Calculated properties

Q: What does RPBE//rev-vdW-DF2 give for L12 NbZn3 (space group Pm-3m, No. 221) (remark: not checked against measurements)?
A: The Gibbs free energy of formation at 200 °C (harmonic approximation) is -0.105 eV per atom, the Gibbs free energy of formation at 300 °C (harmonic approximation) is -0.097 eV per atom and the Gibbs free energy of formation at 400 °C (harmonic approximation) is -0.088 eV per atom.

Task: estimate the ωB97M(2) with measured sublimation enthalpies result for the reaction 1/2 [IrCl3]2(g) + 1/2 B2H6(g) → Ir(s) + BCl3(g) + 3/2 H2(g) (remark: the same calculation in ωB97M-V missed its lab check).
Answer: enthalpy change of the reaction at 298 K -3.34 eV

Task: estimate the transition-state theory on rev-vdW-DF2//r2SCAN+rVV10 result for the reaction O-H* + MoO2Br2 → O-MoO2Br* + HBr at a full inhibitor layer of aniline (bound by aniline + OH* → C6H6N* + H2O; 4.5 per nm²) on OH-terminated amorphous Al2O3 (7.2 OH nm⁻²) (1.11 nm² slab cell, gas phase at 10 Pa) (remark: not checked against measurements; from a constrained structure, not a true saddle; one patch of a glass that a learned potential made; the slab has a lower form; the top may be a constrained point on the way into the layer; with estimated vibrations).
Answer: decadic logarithm of the rate coefficient in s⁻¹ for reaction out of the adsorbed state at 400 °C -1.6

Q: What does DFT (PBEsol) give for NbRhSi (space group Pnma, No. 62) (structure optimized with r2SCAN, axes chosen so that c > a > b)?
A: The G/A (ballistic) across (001) is 0.145 ×10¹⁵ S/m², the G/A (ballistic) across (100) is 0.148 ×10¹⁵ S/m², the G/A (ballistic) across (010) is 0.182 ×10¹⁵ S/m², the G/A (ballistic) across (110) is 0.171 ×10¹⁵ S/m², the G/A (ballistic) across (101) is 0.145 ×10¹⁵ S/m² and the G/A (ballistic) across (011) is 0.179 ×10¹⁵ S/m².